With DFT (PBEsol), we obtain for Ga5Ti12C6Te (space group P-6m2, #187) a ΔEf of -0.80 eV per atom.
Calculations on Rh2CuTe4 (space group C2/m, #12) with DFT (PBEsol) yield a ΔEf of -0.33 eV per atom.
Calculations on Sn2Ti6N (space group Fm-3m, #225) with r2SCAN meta-GGA yield a ΔEf of -0.71 eV per atom.
Calculations on NaKSbAsF10 (space group P1, #1) with r2SCAN+rVV10 yield a ΔEf of -2.66 eV per atom.
Calculations on Cu4Y3Si4 (space group Pmmn, #59) with r2SCAN meta-GGA yield a ΔEf of -0.62 eV per atom.
With r2SCAN meta-GGA, we obtain for Pt4Mn (space group Cmmm, #65) a ΔEf of -0.42 eV per atom.
Calculations on SrThO3 (strontium thorate) (space group R3c, #161) with r2SCAN meta-GGA yield a ΔEf of -3.62 eV per atom.
Calculations on AgZn2AlTeS3 (space group Pmn21) with r2SCAN meta-GGA yield a ΔEf of -0.82 eV per atom.
Calculations on TiZrTh3N5 (space group Cm, #8) with DFT (PBEsol) yield a ΔEf of -1.62 eV per atom.
Calculations on Au11Ni6Ge7 (space group P21, #4) with r2SCAN meta-GGA yield a ΔEf of -0.07 eV per atom.
With r2SCAN meta-GGA, we obtain for LaPtO (space group Cmcm) a ΔEf of -2.28 eV per atom.
Calculations on Pd2Ca2Ge3 (space group Cmcm, #63) with r2SCAN meta-GGA yield a ΔEf of -0.73 eV per atom.
Calculations on Zr2TeI2 (space group P63/mmc, #194) with rev-vdW-DF2 yield a ΔEf of -0.92 eV per atom.
Calculations on SnHfBa2O6 (space group Fm-3m, #225) with r2SCAN meta-GGA yield a ΔEf of -3.09 eV per atom.
Calculations on MgCa2O3 (space group P-3m1, #164) with r2SCAN meta-GGA yield a ΔEf of -3.06 eV per atom.
Calculations on AuSbP2F12 (space group Cmce) with HSE06+D3 yield a ΔEf of -2.30 eV per atom.
With r2SCAN meta-GGA, we obtain for cubic zirconia (space group Fm-3m, #225) a ΔEf of -3.70 eV per atom. As measured, ZrO2 (phase not stated) has a formation enthalpy of -1100.8 kJ/mol, or -3.803 eV/atom (298 K).
With r2SCAN+rVV10, we obtain for Sc2O2Te (space group I4/mmm) a ΔEf of -3.06 eV per atom.
Calculations on HgCd2S3 (space group Cc) with r2SCAN+rVV10 yield a ΔEf of -0.59 eV per atom.
With r2SCAN meta-GGA, we obtain for HfLuBa2HO5 (space group Pmc21, #26) a ΔEf of -3.18 eV per atom.
With r2SCAN+rVV10, we obtain for CdLi4Te3 (space group C2221, #20) a ΔEf of -0.97 eV per atom.
Calculations on Mn2Ir3PdAu (space group Cmmm) with r2SCAN meta-GGA yield a ΔEf of -0.28 eV per atom.
With r2SCAN+rVV10, we obtain for GeSi13C14 (space group Pmm2, #25) a ΔEf of -0.27 eV per atom.
With r2SCAN+rVV10, we obtain for Nb2PdSe6 (space group Cc) a ΔEf of -0.80 eV per atom.
Calculations on Sr3In4Ga2As6 (space group C2/m) with r2SCAN meta-GGA yield a ΔEf of -0.78 eV per atom.
With r2SCAN meta-GGA, we obtain for In2Ti2N (space group P-3m1, #164) a ΔEf of -0.84 eV per atom.
Calculations on Co5Zn8 (space group I-43m) with r2SCAN meta-GGA yield a ΔEf of 0.00 eV per atom.
Calculations on PtLa2 (space group Pnma, #62) with r2SCAN meta-GGA yield a ΔEf of -0.81 eV per atom.
Calculations on Fe3YSi2 (space group P6/mmm, #191) with r2SCAN meta-GGA yield a ΔEf of -0.46 eV per atom.
Calculations on Cs8N22O2 (space group Pmm2, #25) with r2SCAN meta-GGA yield a ΔEf of -0.29 eV per atom.
With r2SCAN meta-GGA, we obtain for LiInSe2 (lithium indium diselenide) (space group Fd-3m, #227) a ΔEf of -0.98 eV per atom.
With r2SCAN+rVV10, we obtain for K2C2O4 (potassium oxalate) (space group P21/c, #14) a ΔEf of -1.72 eV per atom. When K2C2O4 (phase not stated) is measured, the formation enthalpy is -1346 kJ/mol (298 K).